Computed values

| Formula | Symmetry | System | measured | Theory | Remark | Total (electronic + ionic) dielectric constant |
|---|---|---|---|---|---|---|
| RbCdF2Cl | #99 | - | - | r2SCAN | - | 5.1 |
| SrSnTe2 | #166 | - | - | PBEsol | doubtful | 30.9 |
| Cu4TiTe4 | #121 | P = 4 GPa | - | PBEsol | doubtful | 14.8 |
| Ba2Sb2O7 | #74 | - | - | r2SCAN | - | 15.4 |
| CsBa2O6At | #148 | with the lattice vectors of RbBa2O6At | - | PBEsol | - | 13.0 |
| Na2HgSnS4 | #82 | - | - | r2SCAN | - | 10.0 |
| BaLa2SnO6 | R3 | -1.5% uniaxial strain along [0001] | - | r2SCAN | - | 18.1 |
| Ba4Y3LuO10 | Cm | -3% biaxial strain in the (010) plane, other dimensions held | - | r2SCAN | - | 14.1 |
| Mg4Si3GeN8 | #1 | - | - | PBEsol | - | 8.9 |
| K2NiF4-type Ba2ZrO4 | - | P = 12 GPa | - | r2SCAN+D3(BJ) | - | 24.2 |
| GaB4As4Sb | #82 | - | - | r2SCAN | - | 11.0 |
| Sr3CaPb2Sn2O12 | #1 | - | - | PBEsol | - | 20.9 |
| Sr6SnS8 | #225 | - | - | r2SCAN | - | 10.0 |
| BaCaAg2Te2F2 | #99 | - | - | r2SCAN | - | 15.8 |
| AgLiSn2Br6 | #146 | with the lattice vectors of NaLiSn2Br6 | - | PBEsol | - | 21.5 |
| Ga4Al2P3As3 | P-4m2 | +3% uniaxial strain along [100] | - | r2SCAN | - | 11.7 |
| Ca3MgSe4 | #44 | - | - | r2SCAN | - | 9.1 |
| Rb3BAs2 | C2/c | +3.6% shear strain between [001] and [010] | - | r2SCAN | - | 8.4 |
| K2MgH3F | #71 | - | - | r2SCAN+D4 | - | 6.8 |
| Ca2ZnO3 | P-3m1 | - | - | r2SCAN | - | 22.2 |
| LaCN2I | P21/m | - | - | r2SCAN | - | 15.6 |
| Fr2AgScBr2Cl4 | #139 | - | - | PBEsol | - | 11.0 |
| BiTaO4 | #15 | - | BiTaO4 (phase not stated): static permittivity 43.5 (ceramic, microwave frequency) | r2SCAN | - | 56.3 |
| Ti2Ru3P2 | #160 | - | - | PBEsol | doubtful | 57.1 |